First-principles data

| formula | symmetry | system | functional | remark | result |
|---|---|---|---|---|---|
| ferroelectric orthorhombic hafnium dioxide | - | zirconium-lanthanum pair (Zr_Hf–La_Hf), charge 0, spin 1/2, about C1 symmetry, nucleus: Hf with 7 O at 2.02 to 2.25 Å, 2.1 Å from the atom with the most spin | DD-PBE0 on HSE06 geometries | a lower, rearranged state exists; the electron may be partly the host's own | net spin on the atom (in its Voronoi cell) -0.012 electrons |
| rutile TiO2 | P42/mnm | Ga on Ti's site next to a vacancy of O, charge 0, spin 1/2, about C1 symmetry, nucleus: Ti with 6 O at 1.84 to 2.06 Å, 2.82 Å from the atom with the most spin | DD-PBE0 on HSE06 geometries | the defect's images may have set the spin's place | net spin on the atom (in its Voronoi cell) 0.113 electrons |
| hexagonal La2O3 | P-3m1 | Y on La's site next to interstitial H, charge 0, spin 1/2, about Cs symmetry, nucleus: La with 7 O at 2.35 to 2.74 Å, 4.81 Å from the atom with the most spin, mean of 2 alike | HSE06 | this charge is never the stable one | net spin on the atom (in its Voronoi cell) 0.003 electrons; net p spin on the atom (in its PAW sphere) 0.001 electrons; net d spin on the atom (in its PAW sphere) 0.001 electrons; net f spin on the atom (in its PAW sphere) 0.001 electrons |
| 4H-silicon carbide | - | scandium-beryllium pair (Sc_Si–Be_Si), 4H polytype, charge -2, spin 1/2, on the hexagonal site of Si and the quasi-cubic site of Si, about Cs symmetry, nucleus: Sc with 5 C at 2.10 to 2.79 Å, part of the defect, 2.11 Å from the atom with the most spin | r2SCAN on HSE06 geometries | - | net spin on the atom (in its Voronoi cell) 0.106 electrons |